Simulation summary

Ga₂Al₂ScYN₆ (Pmm2)
functional: PBE
remark: doubtful: the cell and its end members may not have kept one structure
mixing enthalpy with respect to Pmm2 YSc₃Ga₂N₆ and Pmm2 YAl₃Ga₂N₆: 1.566 meV per atom